## HfGe2BiO8 [I-4m2], (100) surface, 3.4 Å film
DFT-PBEsol results
remark: doubtful
electron work function: 7.1 eV

## Ag2CdS3SeSn [Cm]
DFT-PBEsol results
calculated band gap Eg: 0.0 eV

## Bi2AsSe [R-3m]
BLYP results
density of states within about 0.4 eV of the Fermi energy: 0.535 states/eV per atom

## (001) Lu2Te3 surface [Fddd], 18.9 Å thick film
DFT-PBEsol results
E_vac − E_CBM: 4.3 eV

## MoSnV4 [Amm2]
DFT-r2SCAN results
density of states within about 0.4 eV of the Fermi energy: 0.861 states/eV per atom
Mo5Sn–V5Sn mixing energy (Cmmm endmembers as reference): -58.82 meV per atom

## BiCo2MgO6 [R3], neutral missing Co atom (site 1 of 2), 40-atom host supercell
MS-PBEl results
density of states within about 0.4 eV of the Fermi energy: 0.157 states/eV per atom

## (100) Ge2RhYZn surface [I-4m2], 4.0 Å thick film
DFT-PBEsol results
electron work function: 4.0 eV

## Cu2RhSc3 [P-3m1]
DFT-r2SCAN results
enthalpy of formation: -0.5 eV per atom

## AlGa3N3P [P3m1], neutral missing Ga atom (site 4 of 6), 48-atom host supercell
r²SCAN+D4 results
density of states within about 0.4 eV of the Fermi energy: 0.165 states/eV per atom

## Bi2GaHf4Zr2 [Amm2]
HSE12s results
volume: 22 Å^3/atom

## Al3Ga2PSb4 [C2]
DFT-PBEsol results
remark: doubtful: it relaxed to a cell whose proportions differ from the given one's by over 8%
CBM effective mass: 0.16 m0

## Fe5Co3B8 [Pm]
DFT-PBEsol results
density of states within about 0.4 eV of the Fermi energy: 0.708 states/eV per atom
spin polarization near EF: -54.31 %
maximum spin magnetic moment on a single atom: 1.198 μ_B

## BCoNi2 [P1]
PET-OMat-S (machine-learned potential) results
remark: doubtful: the cells may differ in a second way, such as a distortion that only some of them made, so their differences needn't come from the stated change
Ni3B–Co3B mixing energy (I-42m endmembers as reference): 36.70 meV per atom

## AgInTi [C2/m]
WC results
magnetization M: 0.2 μ_B/atom

## CoGa2Sc4Zn [R-3m], neutral Ga on the Sc site (14-fold site), 32-atom host supercell
DFT-r2SCAN results
mean radial shift ⟨Δr⟩ of the defect's first neighbours (negative if inward): -0.045 Å
maximum change in position of a host atom: 0.069 Å

## Rb2Se2Te [Cc], neutral Se on the Te site, 30-atom supercell, referenced to the pure elements
DFT-r2SCAN results
formation energy E_f: 0.1 eV